| crystal | case | functional | remark | Rice-Wang change in work of separation per solute atom, solute left in its as-cleaved position (negative if embrittling) [eV] | change in the Griffith work of interfacial separation due to the solute (solute left at the site where cleavage finds it) [J m-2] |
|---|---|---|---|---|---|
| Cl at the Σ11 (113)[1-10] symmetric tilt grain boundary in fcc Rh | one solute atom per 0.84 nm² | DFT (r2SCAN) | only its sign was checked against measurements | -4.10 | -0.78 |